Benchmark for KTl (Cmce)

Formation energy: measured: -13.5 kcal/mol, or -0.293 eV/atom (formation enthalpy, 298 K) | calculated: r2SCAN meta-GGA -0.184 eV/atom